formula & case & functional & remark & result \\
\hline
CH$_2$CCHC(a) → CHCCHC(a) + H(a) on the Ir(100) facet & - & r2SCAN+rVV10//rev-vdW-DF2 & the same calculation in rev-vdW-DF2 missed its lab check & activation barrier from the adsorbed reactant 0.05 eV \\
the reaction SiFN(CH3)2* → N(CH3)2* + SiF* on Mo/Si-terminated tetragonal MoSi2(110) & - & r2SCAN+rVV10//rev-vdW-DF2 & the same calculation in rev-vdW-DF2 missed its lab check & activation barrier from the adsorbed reactant 0.99 eV \\
reaction MoH2(EtCp)2* → MoH2(cyclo[C(CH2CH2)CHCHCHCH])(EtCp)* + H* on Mo(110) precovered with 9.1 CO per nm² & simulation cell of 1.75 nm² in the surface plane & RPBE//rev-vdW-DF2 & an adsorbate's ring lies on the surface, and has nearly left its metal; an adsorbed state may be short-lived; the barrier may be far too high, as the path may not begin at the reactant's lowest pose; the reactant is unbound in this method, so this means little & activation barrier from the adsorbed reactant 3.02 eV \\
adsorbed C$_2$H$_4$ → adsorbed CH$_2$CH + adsorbed H on η2-CuAl(001) with Al/Cu termination, lattice axes labelled so that b < c < a & - & r2SCAN+rVV10//rev-vdW-DF2 & the same calculation in rev-vdW-DF2 missed its lab check & activation barrier from the adsorbed reactant 1.40 eV; energy of the transition state relative to the gas-phase reactant 0.03 eV \\
AlH(CH$_3$)$_2$(ads) → Al(CH$_3$)$_2$(ads) + H(ads) on θ-CuAl$_2$(001) (Al termination, Cl precoverage 9.6 nm⁻²) & simulation cell of 1.46 nm² in the surface plane & RPBE//rev-vdW-DF2 & the surface itself rearranges; the layer rearranges into a higher form than its reference, and a lower one may exist; the layer has a lower arrangement that the search missed; may include a further rebuilding of the surface & activation barrier from the adsorbed reactant 0.24 eV \\
the reaction Ti(CH3CH(CH3)O)* → Ti(CH3C(CH3)O)* + H* on Si/Ti-terminated Ti5Si3(0001) & - & RPBE//rev-vdW-DF2 & the program warned about an electronic state & activation barrier from the adsorbed reactant 0.60 eV \\
reaction RhCp(CO)2* → RhCp(CO)* + CO* on Rh(100) & - & rev-vdW-DF2 & this method missed its lab check; an adsorbate's ring lies on the surface, and has nearly left its metal & activation barrier from the adsorbed reactant 0.14 eV \\
elementary step *Al(N(CH$_3$)$_2$)2Cl → *Al(N(CH$_3$)$_2$)Cl + *N(CH$_3$)$_2$ over the Al-terminated NiAl (100) facet & - & rev-vdW-DF2 & this method missed its lab check & activation barrier from the adsorbed reactant 0.84 eV; energy of the transition state relative to the gas-phase reactant -2.73 eV \\